Computed values

r²SCAN predicts that cubic NbLi₃O₄ (space group No. 217) has an elastic constant (C11) of 156 GPa, an elastic constant (C12) of 78.3 GPa and an elastic constant (C44) of 90.5 GPa.